DFT results

crystal & symmetry & measured & functional & birefringence & real part of the refractive index \\
\hline
MgBe3GeN4 & P3m1 & - & r2SCAN, of the electrons alone, at long wavelengths & 0.150 & 2.223 \\
molybdenum trioxide & P6$_{3}$ & MoO3 (Pnma): refractive index 2.3 & HSE06, of the electrons alone, at long wavelengths & 0.134 & 2.214 \\